| formula | system | functional | remark | result |
|---|---|---|---|---|
| unsupported (001) nanosheet comprising 6 cationic layers of t-HfO2 (P42/nmc) | indexing cell 3.6 Å × 3.6 Å × 5.2 Å, H2O uptake of 4 per 25 Å² per side | r2SCAN on r2SCAN+rVV10 geometries | not checked against measurements; the film left that phase as it relaxed, and what it became depends on the search | excess energy per surface area (mean of both faces, relative to the crystal and free H2O at 0 K) -1.314 J/m²; energy relative to the bulk monoclinic (P21/c) phase and free H2O at 0 K -199.9 meV per cation |
| substrate-free Hf0.5Zr0.5O2 film with a thickness of 8 cation layers, cut parallel to the (101) plane of the polar Pca21 crystal | polar c axis, alternating Hf and Zr planes, under +1.5% biaxial strain, clean surfaces | r2SCAN+rVV10 | not checked against measurements; includes the effect of the field from its faces' net charge; it may have no barrier to the lower form; only metastable | excess energy per surface area (mean of both faces, relative to the equally strained crystal) 2.099 J/m²; energy relative to the bulk monoclinic (P21/c) phase without strain 676.7 meV per cation; energy above the lowest structure found for this film 53 meV per cation |